Calculated properties

Within r²SCAN, cleavage on the (10-10) plane of WC (P-6m2) (WC-type structure, cut between atomic planes 1.68 Å apart, with C outermost on one side and W on the other) is found to have a rigid separation energy (at a rigid opening of 0.15 Å) of 0.323 J/m², a rigid separation energy (at a rigid opening of 0.3 Å) of 1.083 J/m², a rigid separation energy (at a rigid opening of 0.45 Å) of 2.035 J/m², a rigid separation energy (at a rigid opening of 0.52 Å) of 2.507 J/m², a rigid separation energy (at a rigid opening of 0.6 Å) of 3.046 J/m² and a rigid separation energy (at a rigid opening of 0.8 Å) of 4.327 J/m².
Cleavage along the (110) plane of indium(III) arsenide (InAs) (#216) (cut between atomic planes 2.16 Å apart, with In and As outermost on both sides) was studied in r²SCAN, where its rigid separation energy (at a rigid opening of 0.15 Å) equals 0.048 J/m², its rigid separation energy (at a rigid opening of 0.3 Å) equals 0.168 J/m², its rigid separation energy (at a rigid opening of 0.45 Å) equals 0.330 J/m², its rigid separation energy (at a rigid opening of 0.6 Å) equals 0.510 J/m², its rigid separation energy (at a rigid opening of 0.65 Å) equals 0.571 J/m² and its rigid separation energy (at a rigid opening of 0.8 Å) equals 0.755 J/m².
Within r²SCAN, brittle cleavage along a (111) sheet of Sn solutes occupying Au lattice sites in gold (Au) (#225) (3.39 Sn per nm² or 1 per 4 primitive cells of the plane, neutral cell, cut between atomic planes 2.38 Å apart) is found to have a rigid separation energy (at a rigid opening of 0.25 Å) of 0.139 J/m², a rigid separation energy (at a rigid opening of 0.45 Å) of 0.327 J/m², a rigid separation energy (at a rigid opening of 0.65 Å) of 0.516 J/m², a rigid separation energy (at a rigid opening of 0.9 Å) of 0.723 J/m², a rigid separation energy (at a rigid opening of 1.4 Å) of 1.024 J/m² and a rigid separation energy (at a rigid opening of 2.2 Å) of 1.267 J/m².
Brittle cleavage along a (111) sheet of Be solutes occupying Al lattice sites in aluminium (Al) (#225) (3.63 Be per nm² or 1 per 4 primitive cells of the plane, neutral cell, cut between atomic planes 2.30 Å apart) was studied in r²SCAN, where its rigid separation energy (at a rigid opening of 2.2 Å) equals 1.846 J/m² and its rigid separation energy (rigidly separated, far apart) equals 2.049 J/m².
Cleavage on the (100) plane of Fe (Im-3m) (cut between atomic planes 1.39 Å apart) was studied in PBEsol, where its rigid separation energy (at a rigid opening of 1.4 Å) equals 4.323 J/m², its rigid separation energy (at a rigid opening of 1.9 Å) equals 5.133 J/m², its rigid separation energy (at a rigid opening of 2.6 Å) equals 5.764 J/m², its rigid separation energy (at a rigid opening of 3.6 Å) equals 6.111 J/m² and its rigid separation energy (rigidly separated, far apart) equals 6.213 J/m².
Brittle cleavage along a (111) sheet of Cd solutes occupying Cu lattice sites in copper (Cu) (#225) (4.52 Cd per nm² or 1 per 4 primitive cells of the plane, neutral cell, cut between atomic planes 2.06 Å apart) was studied in r²SCAN, where its rigid separation energy (rigidly separated, far apart) equals 2.668 J/m².
Within r²SCAN, brittle cleavage along a (111) sheet of Ga solutes occupying Si lattice sites in elemental silicon (Si) (#227) (1.95 Ga per nm² or 1 per 4 primitive cells of the plane, neutral cell, cut between atomic planes 2.36 Å apart) is found to have a rigid separation energy (at a rigid opening of 0.25 Å) of 0.239 J/m², a rigid separation energy (at a rigid opening of 0.45 Å) of 0.615 J/m², a rigid separation energy (at a rigid opening of 0.6 Å) of 0.930 J/m², a rigid separation energy (at a rigid opening of 0.65 Å) of 1.036 J/m², a rigid separation energy (at a rigid opening of 0.9 Å) of 1.546 J/m² and a rigid separation energy (at a rigid opening of 1.4 Å) of 2.385 J/m².
Within r²SCAN, cleavage along the (001) plane of hafnium disilicide (HfSi2) (#63) (C49 structure, axes c < a < b, cut between atomic planes 1.82 Å apart, with Hf and Si outermost on both sides) is found to have a rigid separation energy (at a rigid opening of 1.05 Å) of 2.415 J/m², a rigid separation energy (at a rigid opening of 1.4 Å) of 2.825 J/m², a rigid separation energy (at a rigid opening of 1.9 Å) of 3.106 J/m², a rigid separation energy (at a rigid opening of 2.6 Å) of 3.275 J/m², a rigid separation energy (at a rigid opening of 3.6 Å) of 3.395 J/m² and a rigid separation energy (rigidly separated, far apart) of 3.458 J/m².
Within r²SCAN, cleavage on the (001) plane of WSi2 (I4/mmm) (C11b structure, cut between atomic planes 1.32 Å apart, with Si outermost on both sides) is found to have a rigid separation energy (at a rigid opening of 0.15 Å) of 0.176 J/m², a rigid separation energy (at a rigid opening of 0.3 Å) of 0.587 J/m², a rigid separation energy (at a rigid opening of 0.45 Å) of 1.112 J/m², a rigid separation energy (at a rigid opening of 0.6 Å) of 1.676 J/m², a rigid separation energy (at a rigid opening of 0.8 Å) of 2.415 J/m² and a rigid separation energy (at a rigid opening of 1.05 Å) of 3.251 J/m².
Within r²SCAN, cleavage on the (11-20) plane of GeTe (R3m) (polar rhombohedral structure, cut between atomic planes 2.09 Å apart, with Ge and Te outermost on both sides) is found to have a rigid separation energy (at a rigid opening of 0.15 Å) of 0.031 J/m², a rigid separation energy (at a rigid opening of 0.3 Å) of 0.108 J/m², a rigid separation energy (at a rigid opening of 0.45 Å) of 0.209 J/m², a rigid separation energy (at a rigid opening of 0.6 Å) of 0.320 J/m², a rigid separation energy (at a rigid opening of 0.8 Å) of 0.467 J/m² and a rigid separation energy (at a rigid opening of 1.05 Å) of 0.629 J/m².
Within r²SCAN, cleavage along the (0001) plane of trisilicon tetranitride (Si3N4) (#176) (β-Si3N4-type structure, cut between atomic planes 1.45 Å apart, with Si and N outermost on both sides) is found to have a rigid separation energy (at a rigid opening of 1.4 Å) of 6.297 J/m², a rigid separation energy (at a rigid opening of 1.9 Å) of 7.092 J/m², a rigid separation energy (at a rigid opening of 2.6 Å) of 7.479 J/m², a rigid separation energy (at a rigid opening of 3.6 Å) of 7.624 J/m² and a rigid separation energy (rigidly separated, far apart) of 7.671 J/m².
Cleavage on the (100) plane of Nb (Im-3m) (cut between atomic planes 1.65 Å apart) was studied in r²SCAN, where its rigid separation energy (at a rigid opening of 1.4 Å) equals 3.199 J/m², its rigid separation energy (at a rigid opening of 1.9 Å) equals 3.963 J/m², its rigid separation energy (at a rigid opening of 2.6 Å) equals 4.637 J/m², its rigid separation energy (at a rigid opening of 3.6 Å) equals 5.095 J/m² and its rigid separation energy (rigidly separated, far apart) equals 5.364 J/m².
Cleavage along the (100) plane of lithium fluoride (LiF) (#225) (cut between atomic planes 1.99 Å apart, with Li and F outermost on both sides) was studied in r²SCAN, where its rigid separation energy (at a rigid opening of 1.4 Å) equals 0.782 J/m², its rigid separation energy (at a rigid opening of 1.9 Å) equals 0.860 J/m², its rigid separation energy (at a rigid opening of 2.6 Å) equals 0.902 J/m², its rigid separation energy (at a rigid opening of 3.6 Å) equals 0.912 J/m² and its rigid separation energy (rigidly separated, far apart) equals 0.916 J/m².
Cleavage along the (111) plane of tantalum monocarbide (TaC) (#225) (cut between atomic planes 1.29 Å apart, with C outermost on one side and Ta on the other) was studied in r²SCAN, where its rigid separation energy (at a rigid opening of 0.15 Å) equals 0.253 J/m², its rigid separation energy (at a rigid opening of 0.3 Å) equals 0.900 J/m², its rigid separation energy (at a rigid opening of 0.45 Å) equals 1.791 J/m², its rigid separation energy (at a rigid opening of 0.6 Å) equals 2.807 J/m², its rigid separation energy (at a rigid opening of 0.67 Å) equals 3.298 J/m² and its rigid separation energy (at a rigid opening of 0.8 Å) equals 4.204 J/m².
Within r²SCAN, cleavage along the (311) plane of magnesia (MgO) (#225) (cut between atomic planes 0.63 Å apart, with O outermost on one side and Mg on the other) (remark: may depend on the slab's thickness) is found to have a rigid separation energy (rigidly separated, far apart) of 8.095 J/m².
Cleavage along the (100) plane of platinum (Pt) (#225) (cut between atomic planes 1.97 Å apart) was studied in r²SCAN (remark: a lower, probably false magnetic state was set aside), where its rigid separation energy (at a rigid opening of 0.15 Å) equals 0.137 J/m², its rigid separation energy (at a rigid opening of 0.3 Å) equals 0.464 J/m², its rigid separation energy (at a rigid opening of 0.45 Å) equals 0.886 J/m², its rigid separation energy (at a rigid opening of 0.54 Å) equals 1.155 J/m², its rigid separation energy (at a rigid opening of 0.6 Å) equals 1.336 J/m² and its rigid separation energy (at a rigid opening of 0.8 Å) equals 1.912 J/m².
Within r²SCAN, (01-12) cleavage through a layer of interstitial H in aluminium oxide (Al2O3) (#167) (corundum-type structure, 8.2 H per nm² or 2 per primitive cell of the plane, neutral cell, cut between atomic planes 1.35 Å apart, with O outermost on both sides) is found to have a rigid separation energy (at a rigid opening of 2.2 Å) of 3.653 J/m² and a rigid separation energy (rigidly separated, far apart) of 3.854 J/m².
Cleavage along the (11-20) plane of aluminium nitride (AlN) (#186) (wurtzite structure, cut between atomic planes 1.55 Å apart, with Al and N outermost on both sides) was studied in r²SCAN, where its rigid separation energy (at a rigid opening of 1.05 Å) equals 3.850 J/m², its rigid separation energy (at a rigid opening of 1.4 Å) equals 4.745 J/m², its rigid separation energy (at a rigid opening of 1.9 Å) equals 5.443 J/m², its rigid separation energy (at a rigid opening of 2.6 Å) equals 5.835 J/m², its rigid separation energy (at a rigid opening of 3.6 Å) equals 5.993 J/m² and its rigid separation energy (rigidly separated, far apart) equals 6.031 J/m².
Cleavage along the (110) plane of titania (TiO2) (#136) (rutile-type structure, cut between atomic planes 0.71 Å apart, with O outermost on both sides) was studied in r²SCAN, where its rigid separation energy (at a rigid opening of 0.15 Å) equals 0.156 J/m², its rigid separation energy (at a rigid opening of 0.3 Å) equals 0.490 J/m², its rigid separation energy (at a rigid opening of 0.45 Å) equals 0.878 J/m², its rigid separation energy (at a rigid opening of 0.6 Å) equals 1.260 J/m², its rigid separation energy (at a rigid opening of 0.8 Å) equals 1.712 J/m² and its rigid separation energy (at a rigid opening of 1.05 Å) equals 2.163 J/m².
(0001) cleavage through a layer of interstitial O in ruthenium metal (Ru) (#194) (3.95 O per nm² or 1 per 4 primitive cells of the plane, neutral cell, cut between atomic planes 2.13 Å apart) was studied in r²SCAN, where its rigid separation energy (at a rigid opening of 0.25 Å) equals 0.485 J/m², its rigid separation energy (at a rigid opening of 0.41 Å) equals 1.019 J/m², its rigid separation energy (at a rigid opening of 0.45 Å) equals 1.157 J/m², its rigid separation energy (at a rigid opening of 0.65 Å) equals 1.816 J/m², its rigid separation energy (at a rigid opening of 0.9 Å) equals 2.503 J/m² and its rigid separation energy (at a rigid opening of 1.4 Å) equals 3.380 J/m².
Within r²SCAN, cleavage along the (10-10) plane of zinc metal (Zn) (#194) (cut between atomic planes 1.51 Å apart) is found to have a rigid separation energy (at a rigid opening of 1.05 Å) of 1.294 J/m², a rigid separation energy (at a rigid opening of 1.4 Å) of 1.554 J/m², a rigid separation energy (at a rigid opening of 1.9 Å) of 1.766 J/m², a rigid separation energy (at a rigid opening of 2.6 Å) of 1.919 J/m², a rigid separation energy (at a rigid opening of 3.6 Å) of 2.008 J/m² and a rigid separation energy (rigidly separated, far apart) of 2.033 J/m².
Within r²SCAN, (110) cleavage through a layer of interstitial H in indium(III) phosphide (InP) (#216) (8.11 H per nm² or 2 per primitive cell of the plane, neutral cell, cut between atomic planes 2.09 Å apart, with In and P outermost on both sides) (remark: the guests' form in the crystal is probably only metastable) is found to have a rigid separation energy (rigidly separated, far apart) of 2.166 J/m².
Cleavage along the (100) plane of cobalt metal (Co) (#225) (cut between atomic planes 1.73 Å apart) was studied in PBEsol, where its rigid separation energy (at a rigid opening of 1.05 Å) equals 3.265 J/m², its rigid separation energy (at a rigid opening of 1.4 Å) equals 4.243 J/m², its rigid separation energy (at a rigid opening of 1.9 Å) equals 5.122 J/m², its rigid separation energy (at a rigid opening of 2.6 Å) equals 5.704 J/m², its rigid separation energy (at a rigid opening of 3.6 Å) equals 5.946 J/m² and its rigid separation energy (rigidly separated, far apart) equals 5.990 J/m².
Within r²SCAN, cleavage along the (001) plane of magnesium difluoride (MgF2) (#136) (rutile-type structure, cut between atomic planes 1.52 Å apart, with Mg and F outermost on both sides) is found to have a rigid separation energy (at a rigid opening of 1.05 Å) of 1.805 J/m², a rigid separation energy (at a rigid opening of 1.4 Å) of 2.233 J/m², a rigid separation energy (at a rigid opening of 1.9 Å) of 2.596 J/m², a rigid separation energy (at a rigid opening of 2.6 Å) of 2.827 J/m², a rigid separation energy (at a rigid opening of 3.6 Å) of 2.931 J/m² and a rigid separation energy (rigidly separated, far apart) of 2.968 J/m².
Within r²SCAN, cleavage on the (100) plane of PbTe (Fm-3m) (cut between atomic planes 3.27 Å apart, with Pb and Te outermost on both sides) is found to have a rigid separation energy (at a rigid opening of 0.15 Å) of 0.021 J/m², a rigid separation energy (at a rigid opening of 0.3 Å) of 0.068 J/m², a rigid separation energy (at a rigid opening of 0.45 Å) of 0.125 J/m², a rigid separation energy (at a rigid opening of 0.6 Å) of 0.184 J/m², a rigid separation energy (at a rigid opening of 0.8 Å) of 0.256 J/m² and a rigid separation energy (at a rigid opening of 1.05 Å) of 0.332 J/m².
Within r²SCAN, cleavage along the (111) plane of cerium(IV) oxide (CeO2) (#225) (fluorite-type structure, cut between atomic planes 1.57 Å apart, with O outermost on both sides) is found to have a rigid separation energy (at a rigid opening of 1.05 Å) of 1.198 J/m², a rigid separation energy (at a rigid opening of 1.4 Å) of 1.427 J/m², a rigid separation energy (at a rigid opening of 1.9 Å) of 1.601 J/m², a rigid separation energy (at a rigid opening of 2.6 Å) of 1.696 J/m², a rigid separation energy (at a rigid opening of 3.6 Å) of 1.729 J/m² and a rigid separation energy (rigidly separated, far apart) of 1.734 J/m².
Within r²SCAN, cleavage along the (112) plane of moly disilicide (MoSi2) (#139) (C11b structure, cut between atomic planes 0.67 Å apart, with Si outermost on both sides) is found to have a rigid separation energy (at a rigid opening of 1.05 Å) of 3.570 J/m², a rigid separation energy (at a rigid opening of 1.4 Å) of 4.502 J/m², a rigid separation energy (at a rigid opening of 1.9 Å) of 5.123 J/m², a rigid separation energy (at a rigid opening of 2.6 Å) of 5.434 J/m², a rigid separation energy (at a rigid opening of 3.6 Å) of 5.578 J/m² and a rigid separation energy (rigidly separated, far apart) of 5.639 J/m².
Within r²SCAN, cleavage along the (110) plane of cadmium(II) telluride (CdTe) (#216) (cut between atomic planes 2.32 Å apart, with Cd and Te outermost on both sides) is found to have a rigid separation energy (at a rigid opening of 0.15 Å) of 0.028 J/m², a rigid separation energy (at a rigid opening of 0.3 Å) of 0.096 J/m², a rigid separation energy (at a rigid opening of 0.45 Å) of 0.187 J/m², a rigid separation energy (at a rigid opening of 0.6 Å) of 0.286 J/m², a rigid separation energy (at a rigid opening of 0.8 Å) of 0.418 J/m² and a rigid separation energy (at a rigid opening of 1.05 Å) of 0.565 J/m².
Cleavage on the (310) plane of NiAl (Pm-3m) (cut between atomic planes 0.90 Å apart, with Ni and Al outermost on both sides) was studied in r²SCAN (remark: r2SCAN probably overstates the clean faces' magnetism), where its rigid separation energy (at a rigid opening of 0.15 Å) equals 0.112 J/m², its rigid separation energy (at a rigid opening of 0.3 Å) equals 0.390 J/m², its rigid separation energy (at a rigid opening of 0.45 Å) equals 0.760 J/m², its rigid separation energy (at a rigid opening of 0.6 Å) equals 1.173 J/m², its rigid separation energy (at a rigid opening of 0.67 Å) equals 1.371 J/m² and its rigid separation energy (at a rigid opening of 0.8 Å) equals 1.739 J/m².
Cleavage on the (10-10) plane of SiC (P63mc) (4H polytype, cut between atomic planes 0.89 Å apart, with Si and C outermost on both sides) was studied in r²SCAN, where its rigid separation energy (at a rigid opening of 0.15 Å) equals 0.279 J/m², its rigid separation energy (at a rigid opening of 0.3 Å) equals 0.917 J/m², its rigid separation energy (at a rigid opening of 0.45 Å) equals 1.713 J/m², its rigid separation energy (at a rigid opening of 0.54 Å) equals 2.217 J/m², its rigid separation energy (at a rigid opening of 0.6 Å) equals 2.554 J/m² and its rigid separation energy (at a rigid opening of 0.8 Å) equals 3.643 J/m².
Within r2SCAN+rVV10, cleavage along the (0001) plane of molybdenum(IV) sulfide (MoS2) (#194) (2H polytype, cut between atomic planes 3.10 Å apart, with S outermost on both sides) is found to have a rigid separation energy (at a rigid opening of 1.05 Å) of 0.156 J/m², a rigid separation energy (at a rigid opening of 1.4 Å) of 0.206 J/m², a rigid separation energy (at a rigid opening of 1.9 Å) of 0.259 J/m², a rigid separation energy (at a rigid opening of 2.6 Å) of 0.305 J/m², a rigid separation energy (at a rigid opening of 3.6 Å) of 0.342 J/m² and a rigid separation energy (rigidly separated, far apart) of 0.396 J/m².
Brittle cleavage along a (111) sheet of Be solutes occupying Rh lattice sites in metallic rhodium (Rh) (#225) (4.0 Be per nm² or 1 per 4 primitive cells of the plane, neutral cell, cut between atomic planes 2.19 Å apart) was studied in r²SCAN, where its rigid separation energy (at a rigid opening of 0.25 Å) equals 0.428 J/m², its rigid separation energy (at a rigid opening of 0.45 Å) equals 1.075 J/m², its rigid separation energy (at a rigid opening of 0.65 Å) equals 1.753 J/m², its rigid separation energy (at a rigid opening of 0.9 Å) equals 2.502 J/m², its rigid separation energy (at a rigid opening of 1.4 Å) equals 3.545 J/m² and its rigid separation energy (at a rigid opening of 2.2 Å) equals 4.290 J/m².